Simulation summary

Calculations on Be4HgTeSe3 (#160) (temperature: 300) with Boltzmann equation in PET-MAD, on a structure that the potential relaxed and DFT didn't yield an orientationally averaged κph at T = 300 K from the BTE with MLIP force constants of 14.19 W/m·K, a phonon thermal conductivity in the direction of highest conductivity at 300 K from Boltzmann transport calculations with an ML potential of 19.41 W/m·K, a Boltzmann-transport lattice thermal conductivity κl along the poorest-conducting direction at 300 K from a machine-learned force field of 3.75 W/m·K, a ratio of maximum to minimum directional lattice thermal conductivity at 300 K from the Boltzmann transport equation with a machine learning interatomic potential of 5.17, an average isotopically pure lattice thermal conductivity at 300 K (BTE, machine-learning potential) of 17.47 W/m·K and a MLIP-BTE average phonon linewidth normalized by frequency at 300 K of 0.52 %.

With Boltzmann equation in PET-MAD, on a structure that the potential relaxed and DFT didn't, we obtain for V2Mg2PbO8 (#110) (temperature: 300) an orientationally averaged κph at T = 300 K from the BTE with MLIP force constants of 2.23 W/m·K, a phonon thermal conductivity in the direction of highest conductivity at 300 K from Boltzmann transport calculations with an ML potential of 2.73 W/m·K, a Boltzmann-transport lattice thermal conductivity κl along the poorest-conducting direction at 300 K from a machine-learned force field of 1.98 W/m·K, a ratio of maximum to minimum directional lattice thermal conductivity at 300 K from the Boltzmann transport equation with a machine learning interatomic potential of 1.38, an average isotopically pure lattice thermal conductivity at 300 K (BTE, machine-learning potential) of 2.23 W/m·K and a MLIP-BTE average phonon linewidth normalized by frequency at 300 K of 2.39 %.

Calculations on PdNiAg3NaO6 (#161) (temperature: 300) with Boltzmann equation in PET-MAD, on a structure that the potential relaxed and DFT didn't yield an orientationally averaged κph at T = 300 K from the BTE with MLIP force constants of 7.89 W/m·K, a phonon thermal conductivity in the direction of highest conductivity at 300 K from Boltzmann transport calculations with an ML potential of 9.34 W/m·K, a Boltzmann-transport lattice thermal conductivity κl along the poorest-conducting direction at 300 K from a machine-learned force field of 7.17 W/m·K, a ratio of maximum to minimum directional lattice thermal conductivity at 300 K from the Boltzmann transport equation with a machine learning interatomic potential of 1.30, an average isotopically pure lattice thermal conductivity at 300 K (BTE, machine-learning potential) of 8.04 W/m·K and a MLIP-BTE average phonon linewidth normalized by frequency at 300 K of 1.30 %.

With Boltzmann equation in PET-MAD, on a structure that the potential relaxed and DFT didn't, we obtain for WAl6O12 (#148) (temperature: 300) an orientationally averaged κph at T = 300 K from the BTE with MLIP force constants of 13.25 W/m·K, a phonon thermal conductivity in the direction of highest conductivity at 300 K from Boltzmann transport calculations with an ML potential of 13.40 W/m·K, a Boltzmann-transport lattice thermal conductivity κl along the poorest-conducting direction at 300 K from a machine-learned force field of 12.94 W/m·K, a ratio of maximum to minimum directional lattice thermal conductivity at 300 K from the Boltzmann transport equation with a machine learning interatomic potential of 1.04, an average isotopically pure lattice thermal conductivity at 300 K (BTE, machine-learning potential) of 13.31 W/m·K and a MLIP-BTE average phonon linewidth normalized by frequency at 300 K of 0.91 %.

Calculations on Pb3Rb4Ge (#218) (temperature: 300) with Boltzmann equation in PET-MAD, on a structure that the potential relaxed and DFT didn't yield an orientationally averaged κph at T = 300 K from the BTE with MLIP force constants of 0.21 W/m·K, a phonon thermal conductivity in the direction of highest conductivity at 300 K from Boltzmann transport calculations with an ML potential of 0.21 W/m·K, a Boltzmann-transport lattice thermal conductivity κl along the poorest-conducting direction at 300 K from a machine-learned force field of 0.21 W/m·K, a ratio of maximum to minimum directional lattice thermal conductivity at 300 K from the Boltzmann transport equation with a machine learning interatomic potential of 1.00, an average isotopically pure lattice thermal conductivity at 300 K (BTE, machine-learning potential) of 0.21 W/m·K and a MLIP-BTE average phonon linewidth normalized by frequency at 300 K of 5.59 %.

With Boltzmann equation in PET-OMat, on a structure that the potential relaxed and DFT didn't, we obtain for VTaTiO6 (#102) (temperature: 300) an orientationally averaged κph at T = 300 K from the BTE with MLIP force constants of 2.62 W/m·K, a phonon thermal conductivity in the direction of highest conductivity at 300 K from Boltzmann transport calculations with an ML potential of 3.01 W/m·K, a Boltzmann-transport lattice thermal conductivity κl along the poorest-conducting direction at 300 K from a machine-learned force field of 2.43 W/m·K, a ratio of maximum to minimum directional lattice thermal conductivity at 300 K from the Boltzmann transport equation with a machine learning interatomic potential of 1.24, an average isotopically pure lattice thermal conductivity at 300 K (BTE, machine-learning potential) of 2.63 W/m·K and a MLIP-BTE average phonon linewidth normalized by frequency at 300 K of 7.19 %.

With Boltzmann equation in PET-MAD, on a structure that the potential relaxed and DFT didn't, we obtain for AuLaO2 (#166) (temperature: 300) an orientationally averaged κph at T = 300 K from the BTE with MLIP force constants of 9.51 W/m·K, a phonon thermal conductivity in the direction of highest conductivity at 300 K from Boltzmann transport calculations with an ML potential of 10.95 W/m·K, a Boltzmann-transport lattice thermal conductivity κl along the poorest-conducting direction at 300 K from a machine-learned force field of 8.79 W/m·K, a ratio of maximum to minimum directional lattice thermal conductivity at 300 K from the Boltzmann transport equation with a machine learning interatomic potential of 1.25, an average isotopically pure lattice thermal conductivity at 300 K (BTE, machine-learning potential) of 9.51 W/m·K and a MLIP-BTE average phonon linewidth normalized by frequency at 300 K of 2.60 %.

With Boltzmann equation in PET-MAD, on a structure that the potential relaxed and DFT didn't, we obtain for Zn6TlRb3O8 (#4) (temperature: 300) an orientationally averaged κph at T = 300 K from the BTE with MLIP force constants of 1.13 W/m·K, a phonon thermal conductivity in the direction of highest conductivity at 300 K from Boltzmann transport calculations with an ML potential of 1.42 W/m·K, a Boltzmann-transport lattice thermal conductivity κl along the poorest-conducting direction at 300 K from a machine-learned force field of 0.94 W/m·K, a ratio of maximum to minimum directional lattice thermal conductivity at 300 K from the Boltzmann transport equation with a machine learning interatomic potential of 1.52, an average isotopically pure lattice thermal conductivity at 300 K (BTE, machine-learning potential) of 1.14 W/m·K and a MLIP-BTE average phonon linewidth normalized by frequency at 300 K of 3.58 %.

Calculations on TaCu2LiSe4 (#111) (temperature: 300) with Boltzmann equation in PET-MAD, on a structure that the potential relaxed and DFT didn't yield an orientationally averaged κph at T = 300 K from the BTE with MLIP force constants of 4.79 W/m·K, a phonon thermal conductivity in the direction of highest conductivity at 300 K from Boltzmann transport calculations with an ML potential of 6.01 W/m·K, a Boltzmann-transport lattice thermal conductivity κl along the poorest-conducting direction at 300 K from a machine-learned force field of 2.34 W/m·K, a ratio of maximum to minimum directional lattice thermal conductivity at 300 K from the Boltzmann transport equation with a machine learning interatomic potential of 2.57, an average isotopically pure lattice thermal conductivity at 300 K (BTE, machine-learning potential) of 4.85 W/m·K and a MLIP-BTE average phonon linewidth normalized by frequency at 300 K of 2.46 %.

Calculations on IrFe3LaSb12 (#148) (temperature: 300) with Boltzmann equation in PET-MAD, on a structure that the potential relaxed and DFT didn't yield an orientationally averaged κph at T = 300 K from the BTE with MLIP force constants of 1.59 W/m·K, a phonon thermal conductivity in the direction of highest conductivity at 300 K from Boltzmann transport calculations with an ML potential of 1.76 W/m·K, a Boltzmann-transport lattice thermal conductivity κl along the poorest-conducting direction at 300 K from a machine-learned force field of 1.51 W/m·K, a ratio of maximum to minimum directional lattice thermal conductivity at 300 K from the Boltzmann transport equation with a machine learning interatomic potential of 1.17, an average isotopically pure lattice thermal conductivity at 300 K (BTE, machine-learning potential) of 1.60 W/m·K and a MLIP-BTE average phonon linewidth normalized by frequency at 300 K of 1.44 %.

Calculations on Sr6Ag3NaTe14 (#193) (temperature: 300) with Boltzmann equation in PET-MAD, on a structure that the potential relaxed and DFT didn't yield an orientationally averaged κph at T = 300 K from the BTE with MLIP force constants of 0.38 W/m·K, a phonon thermal conductivity in the direction of highest conductivity at 300 K from Boltzmann transport calculations with an ML potential of 0.52 W/m·K, a Boltzmann-transport lattice thermal conductivity κl along the poorest-conducting direction at 300 K from a machine-learned force field of 0.31 W/m·K, a ratio of maximum to minimum directional lattice thermal conductivity at 300 K from the Boltzmann transport equation with a machine learning interatomic potential of 1.65, an average isotopically pure lattice thermal conductivity at 300 K (BTE, machine-learning potential) of 0.38 W/m·K and a MLIP-BTE average phonon linewidth normalized by frequency at 300 K of 6.97 %.

Calculations on CsGaO2 (I-42d) (temperature: 300) with Boltzmann equation in PET-MAD, on a structure that the potential relaxed and DFT didn't yield an orientationally averaged κph at T = 300 K from the BTE with MLIP force constants of 1.43 W/m·K, a phonon thermal conductivity in the direction of highest conductivity at 300 K from Boltzmann transport calculations with an ML potential of 1.60 W/m·K, a Boltzmann-transport lattice thermal conductivity κl along the poorest-conducting direction at 300 K from a machine-learned force field of 1.10 W/m·K, a ratio of maximum to minimum directional lattice thermal conductivity at 300 K from the Boltzmann transport equation with a machine learning interatomic potential of 1.45, an average isotopically pure lattice thermal conductivity at 300 K (BTE, machine-learning potential) of 1.43 W/m·K and a MLIP-BTE average phonon linewidth normalized by frequency at 300 K of 7.40 %.

Calculations on K3InSb2 (Ibam) (temperature: 300) with Boltzmann equation in PET-MAD, on a structure that the potential relaxed and DFT didn't yield an orientationally averaged κph at T = 300 K from the BTE with MLIP force constants of 0.55 W/m·K, a phonon thermal conductivity in the direction of highest conductivity at 300 K from Boltzmann transport calculations with an ML potential of 0.62 W/m·K, a Boltzmann-transport lattice thermal conductivity κl along the poorest-conducting direction at 300 K from a machine-learned force field of 0.44 W/m·K, a ratio of maximum to minimum directional lattice thermal conductivity at 300 K from the Boltzmann transport equation with a machine learning interatomic potential of 1.41, an average isotopically pure lattice thermal conductivity at 300 K (BTE, machine-learning potential) of 0.55 W/m·K and a MLIP-BTE average phonon linewidth normalized by frequency at 300 K of 4.90 %.

Calculations on CdS2 (#58) (temperature: 300) with Boltzmann equation in PET-MAD, on a structure that the potential relaxed and DFT didn't yield an orientationally averaged κph at T = 300 K from the BTE with MLIP force constants of 3.15 W/m·K, a phonon thermal conductivity in the direction of highest conductivity at 300 K from Boltzmann transport calculations with an ML potential of 3.61 W/m·K, a Boltzmann-transport lattice thermal conductivity κl along the poorest-conducting direction at 300 K from a machine-learned force field of 2.73 W/m·K, a ratio of maximum to minimum directional lattice thermal conductivity at 300 K from the Boltzmann transport equation with a machine learning interatomic potential of 1.33, an average isotopically pure lattice thermal conductivity at 300 K (BTE, machine-learning potential) of 3.17 W/m·K and a MLIP-BTE average phonon linewidth normalized by frequency at 300 K of 3.75 %.

Calculations on hexagonal ZrO (P-62m) (temperature: 300) with Boltzmann equation in PET-MAD, on a structure that the potential relaxed and DFT didn't (remark: without scattering by electrons; metallic, and in good metals electrons carry most of the heat; the lattice part leaves out scattering by electrons, so may be too high) yield an orientationally averaged κph at T = 300 K from the BTE with MLIP force constants of 31.90 W/m·K, a phonon thermal conductivity in the direction of highest conductivity at 300 K from Boltzmann transport calculations with an ML potential of 34.28 W/m·K, a Boltzmann-transport lattice thermal conductivity κl along the poorest-conducting direction at 300 K from a machine-learned force field of 30.71 W/m·K, a ratio of maximum to minimum directional lattice thermal conductivity at 300 K from the Boltzmann transport equation with a machine learning interatomic potential of 1.12, an average isotopically pure lattice thermal conductivity at 300 K (BTE, machine-learning potential) of 35.10 W/m·K and a 300 K lattice thermal conductivity (LTC) along a from the Peierls–Boltzmann equation using a machine-learned potential of 30.71 W/m·K.

Calculations on Al2PbO4 (#4) (temperature: 300) with Boltzmann equation in PET-MAD, on a structure that the potential relaxed and DFT didn't yield an orientationally averaged κph at T = 300 K from the BTE with MLIP force constants of 1.75 W/m·K, a phonon thermal conductivity in the direction of highest conductivity at 300 K from Boltzmann transport calculations with an ML potential of 1.85 W/m·K, a Boltzmann-transport lattice thermal conductivity κl along the poorest-conducting direction at 300 K from a machine-learned force field of 1.61 W/m·K, a ratio of maximum to minimum directional lattice thermal conductivity at 300 K from the Boltzmann transport equation with a machine learning interatomic potential of 1.15, an average isotopically pure lattice thermal conductivity at 300 K (BTE, machine-learning potential) of 1.75 W/m·K and a MLIP-BTE average phonon linewidth normalized by frequency at 300 K of 2.91 %.

With Boltzmann equation in PET-MAD, on a structure that the potential relaxed and DFT didn't, we obtain for Ga13Zn4Cs4Sb17 (#216) (temperature: 300) an orientationally averaged κph at T = 300 K from the BTE with MLIP force constants of 3.61 W/m·K, a phonon thermal conductivity in the direction of highest conductivity at 300 K from Boltzmann transport calculations with an ML potential of 3.61 W/m·K, a Boltzmann-transport lattice thermal conductivity κl along the poorest-conducting direction at 300 K from a machine-learned force field of 3.61 W/m·K, a ratio of maximum to minimum directional lattice thermal conductivity at 300 K from the Boltzmann transport equation with a machine learning interatomic potential of 1.00, an average isotopically pure lattice thermal conductivity at 300 K (BTE, machine-learning potential) of 3.63 W/m·K and a MLIP-BTE average phonon linewidth normalized by frequency at 300 K of 0.81 %.

Calculations on delafossite InCuO2 (#166) (temperature: 300, grain: 50) with Boltzmann equation in PET-OMat, on a structure that the potential relaxed and DFT didn't yield an orientationally averaged κph at T = 300 K from the BTE with MLIP force constants of 17.96 W/m·K, a phonon thermal conductivity in the direction of highest conductivity at 300 K from Boltzmann transport calculations with an ML potential of 26.59 W/m·K, a Boltzmann-transport lattice thermal conductivity κl along the poorest-conducting direction at 300 K from a machine-learned force field of 13.65 W/m·K, a ratio of maximum to minimum directional lattice thermal conductivity at 300 K from the Boltzmann transport equation with a machine learning interatomic potential of 1.95, an average isotopically pure lattice thermal conductivity at 300 K (BTE, machine-learning potential) of 18.33 W/m·K and a MLIP-BTE average phonon linewidth normalized by frequency at 300 K of 1.30 %.

With Boltzmann equation in PET-MAD, on a structure that the potential relaxed and DFT didn't, we obtain for Ga2HgSiSb4 (#121) (temperature: 300) an orientationally averaged κph at T = 300 K from the BTE with MLIP force constants of 6.12 W/m·K, a phonon thermal conductivity in the direction of highest conductivity at 300 K from Boltzmann transport calculations with an ML potential of 6.54 W/m·K, a Boltzmann-transport lattice thermal conductivity κl along the poorest-conducting direction at 300 K from a machine-learned force field of 5.30 W/m·K, a ratio of maximum to minimum directional lattice thermal conductivity at 300 K from the Boltzmann transport equation with a machine learning interatomic potential of 1.23, an average isotopically pure lattice thermal conductivity at 300 K (BTE, machine-learning potential) of 6.18 W/m·K and a MLIP-BTE average phonon linewidth normalized by frequency at 300 K of 0.83 %.

With Boltzmann equation in PET-MAD, on a structure that the potential relaxed and DFT didn't, we obtain for Ba11GaBi9 (Iba2) (temperature: 300) an orientationally averaged κph at T = 300 K from the BTE with MLIP force constants of 0.36 W/m·K, a phonon thermal conductivity in the direction of highest conductivity at 300 K from Boltzmann transport calculations with an ML potential of 0.38 W/m·K, a Boltzmann-transport lattice thermal conductivity κl along the poorest-conducting direction at 300 K from a machine-learned force field of 0.34 W/m·K, a ratio of maximum to minimum directional lattice thermal conductivity at 300 K from the Boltzmann transport equation with a machine learning interatomic potential of 1.12, an average isotopically pure lattice thermal conductivity at 300 K (BTE, machine-learning potential) of 0.36 W/m·K and a MLIP-BTE average phonon linewidth normalized by frequency at 300 K of 2.61 %.

With Boltzmann equation in PET-MAD, on a structure that the potential relaxed and DFT didn't, we obtain for BeSnP2 (I-42d) (temperature: 300, grain: 20) an orientationally averaged κph at T = 300 K from the BTE with MLIP force constants of 33.01 W/m·K, a phonon thermal conductivity in the direction of highest conductivity at 300 K from Boltzmann transport calculations with an ML potential of 34.04 W/m·K, a Boltzmann-transport lattice thermal conductivity κl along the poorest-conducting direction at 300 K from a machine-learned force field of 30.96 W/m·K, a ratio of maximum to minimum directional lattice thermal conductivity at 300 K from the Boltzmann transport equation with a machine learning interatomic potential of 1.10, an average isotopically pure lattice thermal conductivity at 300 K (BTE, machine-learning potential) of 38.27 W/m·K and a MLIP-BTE average phonon linewidth normalized by frequency at 300 K of 0.32 %.

With Boltzmann equation in PET-MAD, on a structure that the potential relaxed and DFT didn't, we obtain for Be4TeO7 (#216) (temperature: 300) an orientationally averaged κph at T = 300 K from the BTE with MLIP force constants of 66.88 W/m·K, a phonon thermal conductivity in the direction of highest conductivity at 300 K from Boltzmann transport calculations with an ML potential of 66.88 W/m·K, a Boltzmann-transport lattice thermal conductivity κl along the poorest-conducting direction at 300 K from a machine-learned force field of 66.88 W/m·K, a ratio of maximum to minimum directional lattice thermal conductivity at 300 K from the Boltzmann transport equation with a machine learning interatomic potential of 1.00, an average isotopically pure lattice thermal conductivity at 300 K (BTE, machine-learning potential) of 70.78 W/m·K and a MLIP-BTE average phonon linewidth normalized by frequency at 300 K of 0.30 %.

In the lab, MgGa2O4 (Fd-3m) shows a thermal conductivity of 16.26 W/(m K) (spinel, single crystal, 298 K). Calculations on MgGa2O4 (Fd-3m) (temperature: 300) with Boltzmann equation in PET-MAD, on a structure that the potential relaxed and DFT didn't yield an orientationally averaged κph at T = 300 K from the BTE with MLIP force constants of 20.77 W/m·K, a phonon thermal conductivity in the direction of highest conductivity at 300 K from Boltzmann transport calculations with an ML potential of 20.77 W/m·K, a Boltzmann-transport lattice thermal conductivity κl along the poorest-conducting direction at 300 K from a machine-learned force field of 20.77 W/m·K, a ratio of maximum to minimum directional lattice thermal conductivity at 300 K from the Boltzmann transport equation with a machine learning interatomic potential of 1.00, an average isotopically pure lattice thermal conductivity at 300 K (BTE, machine-learning potential) of 21.06 W/m·K and a MLIP-BTE average phonon linewidth normalized by frequency at 300 K of 1.47 %.

With Boltzmann equation in PET-MAD, on a structure that the potential relaxed and DFT didn't, we obtain for GaK2CsOS2 (#14) (temperature: 300) an orientationally averaged κph at T = 300 K from the BTE with MLIP force constants of 0.44 W/m·K, a phonon thermal conductivity in the direction of highest conductivity at 300 K from Boltzmann transport calculations with an ML potential of 0.51 W/m·K, a Boltzmann-transport lattice thermal conductivity κl along the poorest-conducting direction at 300 K from a machine-learned force field of 0.37 W/m·K, a ratio of maximum to minimum directional lattice thermal conductivity at 300 K from the Boltzmann transport equation with a machine learning interatomic potential of 1.38, an average isotopically pure lattice thermal conductivity at 300 K (BTE, machine-learning potential) of 0.44 W/m·K and a MLIP-BTE average phonon linewidth normalized by frequency at 300 K of 6.57 %.

Calculations on GaCs3OS2 (#14) (temperature: 300) with Boltzmann equation in PET-MAD, on a structure that the potential relaxed and DFT didn't yield an orientationally averaged κph at T = 300 K from the BTE with MLIP force constants of 0.42 W/m·K, a phonon thermal conductivity in the direction of highest conductivity at 300 K from Boltzmann transport calculations with an ML potential of 0.47 W/m·K, a Boltzmann-transport lattice thermal conductivity κl along the poorest-conducting direction at 300 K from a machine-learned force field of 0.38 W/m·K, a ratio of maximum to minimum directional lattice thermal conductivity at 300 K from the Boltzmann transport equation with a machine learning interatomic potential of 1.24, an average isotopically pure lattice thermal conductivity at 300 K (BTE, machine-learning potential) of 0.42 W/m·K and a MLIP-BTE average phonon linewidth normalized by frequency at 300 K of 6.06 %.

With Boltzmann equation in PET-MAD, on a structure that the potential relaxed and DFT didn't, we obtain for ZnBe2Se3 (P3m1) (temperature: 300, grain: 20) an orientationally averaged κph at T = 300 K from the BTE with MLIP force constants of 18.60 W/m·K, an average isotopically pure lattice thermal conductivity at 300 K (BTE, machine-learning potential) of 22.31 W/m·K, a MLIP-BTE average phonon linewidth normalized by frequency at 300 K of 0.71 %, a κC/(κP + κC) at 300 K (phonon BTE, ML potential) of 4.05 %, a relative contribution of four-phonon processes to the scattering of heat-carrying modes at 300 K, from the Boltzmann transport equation with a machine-learned potential of 8.9 % and a cutoff MFP giving half of the total lattice thermal conductivity at 300 K by the BTE with a machine-learned force field of 68.4 nm.

With Boltzmann equation in PET-MAD, on a structure that the potential relaxed and DFT didn't, we obtain for SnAl2CdSb4 (#82) (temperature: 300) an orientationally averaged κph at T = 300 K from the BTE with MLIP force constants of 10.89 W/m·K, a phonon thermal conductivity in the direction of highest conductivity at 300 K from Boltzmann transport calculations with an ML potential of 11.48 W/m·K, a Boltzmann-transport lattice thermal conductivity κl along the poorest-conducting direction at 300 K from a machine-learned force field of 9.72 W/m·K, a ratio of maximum to minimum directional lattice thermal conductivity at 300 K from the Boltzmann transport equation with a machine learning interatomic potential of 1.18, an average isotopically pure lattice thermal conductivity at 300 K (BTE, machine-learning potential) of 11.07 W/m·K and a MLIP-BTE average phonon linewidth normalized by frequency at 300 K of 0.72 %.

With Boltzmann equation in PET-MAD, on a structure that the potential relaxed and DFT didn't, we obtain for WMgCaBaN4 (#29) (temperature: 300) an orientationally averaged κph at T = 300 K from the BTE with MLIP force constants of 1.78 W/m·K, an average isotopically pure lattice thermal conductivity at 300 K (BTE, machine-learning potential) of 1.78 W/m·K, a MLIP-BTE average phonon linewidth normalized by frequency at 300 K of 2.56 %, a κC/(κP + κC) at 300 K (phonon BTE, ML potential) of 23.41 %, a relative contribution of four-phonon processes to the scattering of heat-carrying modes at 300 K, from the Boltzmann transport equation with a machine-learned potential of 7.7 % and a cutoff MFP giving half of the total lattice thermal conductivity at 300 K by the BTE with a machine-learned force field of 37.8 nm.

Experiment gives CdSe (wurtzite, P63mc) a thermal conductivity of 0.09 W/(cm K) (300 K). Calculations on CdSe (#216) (temperature: 300) with Boltzmann equation in PET-MAD, on a structure that the potential relaxed and DFT didn't yield an orientationally averaged κph at T = 300 K from the BTE with MLIP force constants of 9.61 W/m·K, a phonon thermal conductivity in the direction of highest conductivity at 300 K from Boltzmann transport calculations with an ML potential of 9.61 W/m·K, a Boltzmann-transport lattice thermal conductivity κl along the poorest-conducting direction at 300 K from a machine-learned force field of 9.61 W/m·K, a ratio of maximum to minimum directional lattice thermal conductivity at 300 K from the Boltzmann transport equation with a machine learning interatomic potential of 1.00, an average isotopically pure lattice thermal conductivity at 300 K (BTE, machine-learning potential) of 9.90 W/m·K and a MLIP-BTE average phonon linewidth normalized by frequency at 300 K of 3.14 %.

Calculations on MgBeSe2 (I-42d) (temperature: 300) with Boltzmann equation in PET-MAD, on a structure that the potential relaxed and DFT didn't yield an orientationally averaged κph at T = 300 K from the BTE with MLIP force constants of 20.08 W/m·K, a phonon thermal conductivity in the direction of highest conductivity at 300 K from Boltzmann transport calculations with an ML potential of 20.94 W/m·K, a Boltzmann-transport lattice thermal conductivity κl along the poorest-conducting direction at 300 K from a machine-learned force field of 18.34 W/m·K, a ratio of maximum to minimum directional lattice thermal conductivity at 300 K from the Boltzmann transport equation with a machine learning interatomic potential of 1.14, an average isotopically pure lattice thermal conductivity at 300 K (BTE, machine-learning potential) of 22.16 W/m·K and a MLIP-BTE average phonon linewidth normalized by frequency at 300 K of 0.55 %.

With Boltzmann equation in PET-MAD, on a structure that the potential relaxed and DFT didn't, we obtain for ZnMg2SbAs (#156) (temperature: 300) an orientationally averaged κph at T = 300 K from the BTE with MLIP force constants of 1.23 W/m·K, a phonon thermal conductivity in the direction of highest conductivity at 300 K from Boltzmann transport calculations with an ML potential of 1.35 W/m·K, a Boltzmann-transport lattice thermal conductivity κl along the poorest-conducting direction at 300 K from a machine-learned force field of 1.00 W/m·K, a ratio of maximum to minimum directional lattice thermal conductivity at 300 K from the Boltzmann transport equation with a machine learning interatomic potential of 1.35, an average isotopically pure lattice thermal conductivity at 300 K (BTE, machine-learning potential) of 1.25 W/m·K and a MLIP-BTE average phonon linewidth normalized by frequency at 300 K of 4.77 %.

With Boltzmann equation in PET-MAD, on a structure that the potential relaxed and DFT didn't, we obtain for AuAgNa2O4 (#10) (temperature: 300) an orientationally averaged κph at T = 300 K from the BTE with MLIP force constants of 13.50 W/m·K, a phonon thermal conductivity in the direction of highest conductivity at 300 K from Boltzmann transport calculations with an ML potential of 32.56 W/m·K, a Boltzmann-transport lattice thermal conductivity κl along the poorest-conducting direction at 300 K from a machine-learned force field of 2.85 W/m·K, a ratio of maximum to minimum directional lattice thermal conductivity at 300 K from the Boltzmann transport equation with a machine learning interatomic potential of 11.41, an average isotopically pure lattice thermal conductivity at 300 K (BTE, machine-learning potential) of 13.56 W/m·K and a MLIP-BTE average phonon linewidth normalized by frequency at 300 K of 2.57 %.